Relaxed structures from a DFT study of OH adsorbed on bare RuO2(110)

They can include metastable forms and reference structures, such as a clean host or a free molecule. Learned potentials proposed many of the starting structures, and made any amorphous part.

A slab (HO73Ru36, net moment 9.7 μB), relaxed in r2SCAN+rVV10 with the first 36 atoms held:
110
Lattice="11.253 0 0 -4.1649 10.4539 0 0 0 26" pbc="T T F"
O 0 0 5
O 8.683 1.742 5
O 6.114 3.484 5
O 3.544 5.227 5
O 0.975 6.969 5
O -1.594 8.711 5
O 2.367 0.725 6.229
Ru 4.341 0.871 6.229
Ru 9.967 0.871 6.229
O 6.316 1.017 6.229
O -0.202 2.467 6.229
Ru 1.772 2.613 6.229
Ru 7.398 2.613 6.229
O 3.747 2.759 6.229
O 8.481 4.21 6.229
Ru -0.797 4.356 6.229
Ru 4.829 4.356 6.229
O 1.177 4.501 6.229
O 5.911 5.952 6.229
Ru 2.26 6.098 6.229
Ru 7.886 6.098 6.229
O -1.392 6.244 6.229
O 3.342 7.694 6.229
Ru -0.31 7.84 6.229
Ru 5.316 7.84 6.229
O 7.29 7.986 6.229
O 0.773 9.436 6.229
Ru -2.879 9.582 6.229
Ru 2.747 9.582 6.229
O 4.721 9.728 6.229
O 0 0 7.457
O 8.683 1.742 7.457
O 6.114 3.484 7.457
O 3.544 5.227 7.457
O 0.975 6.969 7.457
O -1.594 8.711 7.457
O 4.343 0.873 8.101
O 1.776 2.614 8.099
O -0.801 4.361 8.103
O 7.889 6.102 8.106
O 5.323 7.839 8.103
O 2.747 9.586 8.099
Ru 5.629 0.002 9.327
Ru 3.058 1.745 9.327
Ru 0.489 3.486 9.317
Ru 9.155 5.242 9.34
Ru 6.621 6.96 9.34
Ru 4.032 8.713 9.317
Ru 0.002 0.002 9.414
O 1.976 0.15 9.376
O 6.711 1.597 9.381
Ru 8.685 1.745 9.415
O -0.593 1.89 9.371
O 4.14 3.341 9.381
Ru 6.115 3.486 9.418
O 8.088 3.634 9.377
O 1.571 5.082 9.377
Ru 3.546 5.229 9.415
O 5.523 5.373 9.377
O -1.001 6.827 9.385
Ru 0.977 6.971 9.414
O 2.95 7.117 9.371
O 7.688 8.566 9.384
Ru -1.592 8.716 9.417
O 0.383 8.86 9.376
O 5.115 10.31 9.377
O -0.798 4.352 10.549
O 5.313 7.838 10.549
O 4.343 0.872 10.568
O 1.772 2.615 10.568
O 7.877 6.084 10.617
O 2.748 9.582 10.568
O 0.005 0.018 11.337
O 8.689 1.746 11.339
O 6.114 3.483 11.339
O 3.546 5.233 11.339
O 0.989 6.98 11.338
O -1.582 8.73 11.338
Ru 4.346 0.876 12.419
Ru 1.773 2.619 12.422
Ru -0.799 4.362 12.391
Ru 5.323 7.841 12.39
Ru 2.752 9.585 12.422
O 2.386 0.749 12.625
O 6.305 1.001 12.614
O -0.193 2.496 12.618
O 3.736 2.743 12.614
O 8.507 4.214 12.605
O 1.16 4.49 12.604
O 5.906 5.978 12.605
Ru 7.891 6.106 12.6
O -1.371 6.228 12.562
O 3.365 7.713 12.619
Ru -0.301 7.84 12.646
O 7.268 8.001 12.56
O 0.788 9.463 12.625
Ru -2.883 9.591 12.646
O 4.717 9.709 12.604
Ru 9.969 0.877 12.667
Ru 7.405 2.619 12.657
Ru 4.832 4.364 12.657
Ru 2.265 6.1 12.667
O 0.001 0.014 13.772
O 8.68 1.727 13.777
O 6.116 3.487 13.762
O 3.532 5.218 13.777
O 0.987 6.975 13.773
O -1.611 8.688 13.763
O 7.954 6.202 14.486
H -2.772 6.969 14.761

A slab (HO73Ru36, net moment 5.5 μB), relaxed in rev-vdW-DF2 with the first 36 atoms held:
110
Lattice="11.316 0 0 -4.1882 10.5124 0 0 0 26.1456" pbc="T T F"
O 0 0 5.028
O 8.732 1.752 5.028
O 6.148 3.503 5.028
O 3.564 5.256 5.028
O 0.981 7.008 5.028
O -1.603 8.76 5.028
O 2.38 0.729 6.264
Ru 4.365 0.876 6.264
Ru 10.023 0.876 6.264
O 6.351 1.023 6.264
O -0.203 2.481 6.264
Ru 1.782 2.628 6.264
Ru 7.439 2.628 6.264
O 3.768 2.775 6.264
O 8.528 4.234 6.264
Ru -0.802 4.38 6.264
Ru 4.856 4.38 6.264
O 1.184 4.526 6.264
O 5.944 5.985 6.264
Ru 2.273 6.132 6.264
Ru 7.93 6.132 6.264
O -1.4 6.279 6.264
O 3.361 7.737 6.264
Ru -0.312 7.884 6.264
Ru 5.346 7.884 6.264
O 7.331 8.031 6.264
O 0.777 9.489 6.264
Ru -2.895 9.636 6.264
Ru 2.762 9.636 6.264
O 4.747 9.783 6.264
O 0 0 7.499
O 8.732 1.752 7.499
O 6.148 3.503 7.499
O 3.564 5.256 7.499
O 0.981 7.008 7.499
O -1.603 8.76 7.499
O 4.367 0.877 8.158
O 1.784 2.629 8.157
O -0.804 4.385 8.162
O 7.933 6.137 8.16
O 5.351 7.883 8.162
O 2.763 9.638 8.157
Ru 5.66 0.001 9.374
O 1.981 0.142 9.427
O 6.753 1.614 9.431
Ru 3.074 1.754 9.374
O -0.603 1.892 9.424
O 4.168 3.367 9.431
Ru 0.49 3.505 9.369
O 8.127 3.646 9.427
O 1.585 5.118 9.429
Ru 9.207 5.27 9.386
O 5.548 5.395 9.427
O -1.001 6.872 9.434
Ru 6.657 6.999 9.386
O 2.961 7.148 9.424
O 7.735 8.621 9.433
Ru 4.055 8.76 9.369
O 0.379 8.9 9.427
O 5.148 10.375 9.429
Ru 0 0.001 9.456
Ru 8.733 1.755 9.455
Ru 6.149 3.505 9.456
Ru 3.566 5.258 9.455
Ru 0.981 7.009 9.456
Ru -1.601 8.764 9.454
O 4.367 0.877 10.601
O 1.782 2.629 10.604
O -0.806 4.38 10.588
O 7.919 6.116 10.648
O 5.348 7.88 10.588
O 2.763 9.636 10.604
O 0 0.012 11.387
O 8.737 1.761 11.386
O 6.15 3.506 11.384
O 3.571 5.264 11.386
O 0.992 7.012 11.387
O -1.593 8.777 11.384
Ru 4.371 0.883 12.474
Ru 1.786 2.635 12.483
Ru -0.801 4.389 12.457
Ru 5.354 7.889 12.457
Ru 2.767 9.642 12.483
O 2.402 0.757 12.633
O 6.34 1.003 12.628
O -0.185 2.515 12.634
O 3.754 2.756 12.628
O 8.556 4.258 12.618
O 1.168 4.511 12.62
O 5.958 6.02 12.617
Ru 7.936 6.141 12.638
O -1.397 6.262 12.572
O 3.385 7.767 12.634
O 7.315 8.027 12.576
O 0.794 9.52 12.633
O 4.738 9.762 12.62
Ru 10.027 0.884 12.703
Ru 7.451 2.639 12.694
Ru 4.862 4.393 12.694
Ru 2.279 6.138 12.703
Ru -0.31 7.888 12.684
Ru -2.893 9.64 12.685
O 0.007 0.009 13.781
O 8.723 1.738 13.792
O 6.147 3.502 13.766
O 3.555 5.243 13.792
O 0.985 7.018 13.781
O -1.622 8.734 13.794
O 7.993 6.216 14.551
H 8.496 7 14.854

A slab (HO73Ru36, net moment 7.4 μB), relaxed in vdW-DF2 with the first 36 atoms held:
110
Lattice="11.6063 0 0 -4.2956 10.7821 0 0 0 26.8164" pbc="T T F"
O 0 0 5.157
O 8.956 1.797 5.157
O 6.306 3.593 5.157
O 3.655 5.391 5.157
O 1.006 7.188 5.157
O -1.644 8.985 5.157
O 2.441 0.748 6.425
Ru 4.477 0.898 6.425
Ru 10.28 0.898 6.425
O 6.514 1.049 6.425
O -0.208 2.545 6.425
Ru 1.828 2.695 6.425
Ru 7.63 2.695 6.425
O 3.865 2.846 6.425
O 8.747 4.342 6.425
Ru -0.822 4.493 6.425
Ru 4.981 4.493 6.425
O 1.214 4.642 6.425
O 6.097 6.139 6.425
Ru 2.331 6.29 6.425
Ru 8.134 6.29 6.425
O -1.436 6.44 6.425
O 3.447 7.936 6.425
Ru -0.32 8.086 6.425
Ru 5.483 8.086 6.425
O 7.519 8.237 6.425
O 0.797 9.732 6.425
Ru -2.969 9.883 6.425
Ru 2.833 9.883 6.425
O 4.869 10.034 6.425
O 0 0 7.691
O 8.956 1.797 7.691
O 6.306 3.593 7.691
O 3.655 5.391 7.691
O 1.006 7.188 7.691
O -1.644 8.985 7.691
O 4.479 0.899 8.368
O 1.83 2.696 8.367
O -0.824 4.497 8.371
O 8.136 6.293 8.374
O 5.488 8.086 8.371
O 2.833 9.885 8.367
Ru 5.805 0.001 9.62
Ru 3.153 1.798 9.62
Ru 0.502 3.595 9.613
Ru 9.442 5.405 9.634
Ru 6.828 7.178 9.634
Ru 4.16 8.985 9.613
Ru 0.001 0.001 9.698
O 2.034 0.148 9.67
O 6.924 1.652 9.673
Ru 8.957 1.799 9.699
O -0.616 1.944 9.667
O 4.273 3.45 9.673
Ru 6.306 3.594 9.7
O 8.338 3.743 9.671
O 1.623 5.246 9.671
Ru 3.657 5.392 9.699
O 5.693 5.536 9.671
O -1.03 7.045 9.677
Ru 1.007 7.189 9.699
O 3.04 7.335 9.667
O 7.932 8.838 9.677
Ru -1.643 8.988 9.699
O 0.391 9.132 9.671
O 5.278 10.637 9.671
O 4.479 0.899 10.885
O 1.827 2.696 10.887
O -0.825 4.491 10.872
O 8.125 6.277 10.932
O 5.483 8.084 10.872
O 2.834 9.883 10.887
O 0.002 0.01 11.675
O 8.959 1.801 11.677
O 6.306 3.594 11.674
O 3.659 5.395 11.677
O 1.014 7.193 11.675
O -1.637 8.997 11.675
Ru 4.481 0.902 12.801
Ru 1.829 2.699 12.81
Ru -0.825 4.498 12.778
Ru 5.49 8.086 12.779
Ru 2.836 9.886 12.81
O -1.425 6.417 12.931
O 7.494 8.238 12.932
O 2.461 0.775 12.975
Ru 10.282 0.902 13.041
O 6.5 1.026 12.97
O -0.193 2.578 12.971
Ru 7.638 2.701 13.028
O 3.848 2.824 12.97
O 8.777 4.354 12.961
Ru 4.984 4.5 13.028
O 1.193 4.622 12.962
O 6.098 6.171 12.961
Ru 2.334 6.291 13.041
Ru 8.137 6.295 12.986
O 3.472 7.963 12.971
Ru -0.314 8.085 13.02
O 0.815 9.761 12.975
Ru -2.974 9.888 13.021
O 4.858 10.006 12.962
O 6.305 3.593 14.129
O -1.659 8.964 14.141
O 0.005 0.014 14.15
O 8.951 1.781 14.153
O 3.643 5.38 14.153
O 1.016 7.197 14.15
O 8.178 6.352 14.937
H 8.689 7.118 15.26

A slab (HO73Ru36, net moment 6.9 μB), relaxed in RPBE with the first 36 atoms held:
110
Lattice="11.4398 0 0 -4.234 10.6274 0 0 0 26.4316" pbc="T T F"
O 0 0 5.083
O 8.827 1.771 5.083
O 6.216 3.542 5.083
O 3.603 5.314 5.083
O 0.991 7.085 5.083
O -1.621 8.856 5.083
O 2.406 0.737 6.332
Ru 4.413 0.885 6.332
Ru 10.133 0.885 6.332
O 6.421 1.034 6.332
O -0.205 2.508 6.332
Ru 1.801 2.656 6.332
Ru 7.521 2.656 6.332
O 3.809 2.805 6.332
O 8.622 4.28 6.332
Ru -0.81 4.428 6.332
Ru 4.909 4.428 6.332
O 1.196 4.576 6.332
O 6.009 6.051 6.332
Ru 2.297 6.199 6.332
Ru 8.017 6.199 6.332
O -1.415 6.348 6.332
O 3.398 7.822 6.332
Ru -0.315 7.97 6.332
Ru 5.404 7.97 6.332
O 7.411 8.119 6.332
O 0.786 9.593 6.332
Ru -2.927 9.741 6.332
Ru 2.793 9.741 6.332
O 4.799 9.889 6.332
O 0 0 7.581
O 8.827 1.771 7.581
O 6.216 3.542 7.581
O 3.603 5.314 7.581
O 0.991 7.085 7.581
O -1.621 8.856 7.581
O 4.414 0.886 8.246
O 1.802 2.657 8.245
O 2.792 9.742 8.245
O -0.814 4.432 8.25
O 8.018 6.202 8.252
O 5.409 7.968 8.25
Ru 5.721 -0.001 9.478
O 2.001 0.141 9.535
O 6.827 1.631 9.537
Ru 3.107 1.772 9.478
O -0.611 1.911 9.532
O 4.213 3.403 9.537
Ru 0.494 3.543 9.472
O 8.214 3.685 9.537
O 1.602 5.173 9.534
Ru 9.304 5.328 9.494
O 5.608 5.452 9.537
O -1.014 6.947 9.541
Ru 6.731 7.072 9.494
O 2.993 7.225 9.532
O 7.82 8.714 9.541
Ru 4.1 8.854 9.472
O 0.382 8.996 9.536
O 5.204 10.487 9.534
Ru 0 0 9.565
Ru 8.828 1.772 9.565
Ru 6.215 3.542 9.566
Ru 3.604 5.314 9.565
Ru 0.991 7.084 9.565
Ru -1.62 8.858 9.566
O 4.413 0.885 10.723
O 1.8 2.656 10.726
O -0.815 4.427 10.713
O 5.406 7.966 10.713
O 2.793 9.74 10.726
O 8.009 6.187 10.773
O -0.001 0.005 11.518
O 8.829 1.774 11.519
O 6.214 3.54 11.517
O 3.605 5.315 11.519
O 0.996 7.085 11.518
O -1.616 8.864 11.518
Ru 4.415 0.886 12.61
Ru 1.8 2.659 12.619
Ru -0.815 4.431 12.592
Ru 5.409 7.968 12.592
Ru 2.795 9.741 12.619
O 2.427 0.766 12.79
O 6.402 1.004 12.787
O -0.19 2.541 12.789
Ru 7.527 2.659 12.848
O 3.788 2.776 12.787
O 8.651 4.295 12.782
Ru 4.91 4.434 12.848
O 1.172 4.55 12.782
O 6.014 6.083 12.782
Ru 8.018 6.201 12.815
O -1.414 6.319 12.76
O 3.422 7.849 12.789
Ru -0.311 7.966 12.841
O 7.385 8.11 12.761
O 0.804 9.623 12.79
Ru -2.933 9.744 12.841
O 4.785 9.858 12.782
Ru 10.133 0.887 12.863
Ru 2.299 6.198 12.863
O 6.21 3.534 13.926
O -1.632 8.841 13.939
O 0.005 0.013 13.954
O 8.819 1.751 13.957
O 3.588 5.298 13.957
O 1.002 7.094 13.953
O 8.042 6.233 14.747
H 8.551 7.002 15.064
